First-principles data

According to DFT (PBEsol), MgRh4Ge6(001) (space group #121) (9.0 Å film) has a γ_surf of 1.45 J/m².
According to PET-OMat-S (machine-learned potential), Mg3Ru(100) (space group #139) (8.2 Å film) has a γ_surf of 0.91 J/m².